Computed values

| Compound | Space group | Method | Distance to the next valence band [eV] |
|---|---|---|---|
| YPtF7 | P21/c | DFT (r2SCAN) | 0.00 |
| NbOCl3 | P42/mnm | r2SCAN+rVV10 | 0.00 |
| TiP2S8 | P-4n2 | r2SCAN+rVV10 | 0.00 |
| C15H16N2OS | P21 | r2SCAN+rVV10 | 0.00 |